DFT results

Calculations on ordered LiGaSe0.5S1.5 (No. 5) with AM05 (remark: doubtful: it includes the strain energy of another functional's geometry) yield an energy of mixing ΔE_mix (reference states: LiGaS2 and LiGaSe2, both in space group I-42d) of 3.119 meV per atom.